Calculated properties

Compound  Space group  Case  Theory  Remark  Result
non-crystalline In-Ga oxide of metal composition In:Ga = 3:1  -  O atom (bonded to 3 In and 1 Ga; 3.08 Å from the defect) at interstitial H (charge -1; as H on metal; nearest metals In at 1.8 Å, In at 2.3 Å, Ga at 2.4 Å, Ga at 2.6 Å and Ga at 2.9 Å)  LAK on r2SCAN geometries  such values missed their lab check; a learned potential made the glass; it may ionize in a larger cell; usually not the lowest form at this charge  ¹⁷O NMR quadrupolar coupling parameter C_Q -2.21 MHz
amorphous-phase Ta2O5  -  reaction Ta-O + HCl → Ta-Cl + H-O of one molecule with one Ta-O bond, in the transition state of attack at Ta bonded to 5 O, leaving O bonded to 3 Ta at 100° and 141° to the reacting bond, a single 2.01 Å bond selected for low TS energy  r2SCAN+rVV10  a learned potential made the glass; the attacked bond doesn't fully break  imaginary-mode wavenumber with the rest of the host held rigid 158 cm⁻¹; Ta···O separation of the attacked centre and the leaving atom 2.13 Å; separation between the Ta under attack and the incoming molecule's Cl 2.81 Å; r(Cl_mol···H_transferred) 1.44 Å; distance d(O–H) between the leaving and transferred atoms 1.29 Å
low-density a-InGaZnO4 (ρ = 5.24 g/cm³)  -  Zn atom (neighbours O at 1.99, 2.00 and 2.03 Å; H at 1.73 Å; nearest metal Zn at 2.73 Å; 1.73 Å from the defect) at an O vacancy with one H 2.3 Å away (charge +1; as H on metal; the missing O was bonded to 1 In, 1 Ga and 1 Zn; the metals nearest to the vacant site are In at 2.1 Å, Zn at 2.4 Å, Ga at 3.3 Å, In at 3.5 Å and Zn at 3.7 Å)  HSE06 ΔSCF on r2SCAN geometries  not checked against measurements; a learned potential made the glass; includes a lasting rearrangement of the glass; without the cell's charged background, about 0.2 eV higher per unit of positive charge  ΔBE(Zn 2p) relative to the Zn mean in the defect-free film 0.30 eV
hydroxylated α-Al2O3(0001) surface with 15.3 bridging OH groups per nm²  -  band of the bend of OH bonded to two Al (the 3rd highest in wavenumber of 4 such; one mode per cell) at the reacting site after the step O-SiMe3* + AlMe3 → O-AlMe2* + SiMe4 (earlier: SiMe3(NMe2) binds at O-H and loses NMe2 as HNMe2), 1.4 nm² surface cell  r2SCAN+rVV10  not checked against measurements; the product may have lower forms; less sure, as it couples to atoms that were held  infrared intensity per cell for polarization perpendicular to the surface 4.1 km/mol
Al3Hf  I4/mmm  free-standing 2.35 nm thick (112) film, D022 structure, 10 atomic layers, 300 K, current along [11-1]  PBEsol + non-self-consistent spin-orbit coupling on rescaled r2SCAN geometries  not checked against measurements  conductance per unit width in the ballistic limit (Fermi energy shifted by -0.2 eV) 11.0 G₀/nm; conductance per unit width in the ballistic limit (Fermi energy shifted by -0.1 eV) 10.4 G₀/nm; conductance per unit width in the ballistic limit (Fermi energy shifted by +0.1 eV) 9.84 G₀/nm; conductance per unit width in the ballistic limit (Fermi energy shifted by +0.2 eV) 8.99 G₀/nm
gas-phase protolysis Cu(P(CH3)3)Cp + CH3OH → Cu(P(CH3)3)(CH3O) + CpH  -  -  ωB97X-D3(BJ)  -  distance between the newly bonded Cu and O atoms in the first product 1.80 Å; Mayer bond index for the Cu-O bond formed in the first product 0.87; partial atomic charge (Hirshfeld) on Cu in product 1 0.25 e; newly formed H–C bond distance in product 2 1.11 Å; MBO of the newly formed H–C bond in product 2 0.92
Ni  Fm-3m  free-standing (110) slab, 0.73 nm thick,, 6 atomic layers thick, [1-10] transport at 300 K, states projected onto atom-centered spheres  PBEsol  -  ballistic conductance projected onto layer 1 from the top, normalized to the total 17.9 %; ballistic conductance projected onto layer 2 from the top, normalized to the total 18.5 %; ballistic conductance projected onto layer 3 from the top, normalized to the total 13.6 %
amorphous hydrogenated carbon (a-C:H) containing 36 at.% hydrogen (C96H54 model)  -  reaction C=C + HBr → C(Br)-CH of one molecule with one C=C bond, at one 1.34 Å bond picked for a low transition state, with the attacked C bonded to 3 C, and the double bond's other C to 1 H and 2 C at angles of 119° and 126° to the bond  PBE0-D3(BJ) on r2SCAN+rVV10 geometries  not checked against measurements; the glass is a bond-switching model  insertion energy of the intact molecule from the gas phase to a site beside the bond in the empty glass -0.13 eV
α-phase AlF3(11-20)  -  ligand transfer F* + SiCl2(CH3)2 → Cl* + SiFCl(CH3)2, which hands Cl to a top Al atom (originally bonded to 5 F), 1.39 nm² supercell  r2SCAN+rVV10  -  Cl-Al separation at the saddle point (bond formed in the reaction) 2.22 Å; Si-F separation at the saddle point (bond formed in the reaction) 1.81 Å; Si-Cl separation at the saddle point (bond broken in the reaction) 2.56 Å; F-Al separation at the saddle point (bond broken in the reaction) 1.85 Å; lower bound on the barrier's imaginary frequency along the reaction coordinate at the transition state 103 cm⁻¹
monoclinic As2Se3  P21/c  Bi on Se's site, on the 4e site with 2 As neighbours at a mean 2.45 Å  HSE06  spin-orbit coupling matters here, and is left out; a charge may not be stable; not checked against measurements  (3+/+) charge transition level above the VBM 0.06 eV; (3+/+) charge transition level below the CBM 1.98 eV
SiHCl3(ads) → SiCl3(ads) + H(ads) on C54 TiSi2(111) (Si termination, N(CH3)2 precoverage 3.7 nm⁻²)  -  supercell area of 1.36 nm²  rev-vdW-DF2  the barrier may be too high, as the path starts above the reactants' lowest state; the layer rearranges into a higher form than its reference, and a lower one may exist; DFT didn't follow the whole path  length of the breaking Si-H bond in the transition state 1.52 Å; absolute value of the transition-state imaginary frequency, frozen slab 45 cm⁻¹; q_Bader(ads) at the TS -0.17 e; E_ZPE(TS) − E_ZPE(IS) -0.03 eV
clean anatase-TiO2(101) slab  -  C atom (bonded to O and Mo; one of 6 alike) of intact adsorbed Mo(CO)6, adsorbed at a surface density of 0.86 × 10¹⁴ per cm²  r2SCAN+rVV10  -  interatomic distance between bonded C and O atoms 1.14 Å; interatomic distance between bonded C and Mo atoms 2.07 Å; vertical offset Δz from the highest non-H atom of the pre-adsorption surface 4.5 Å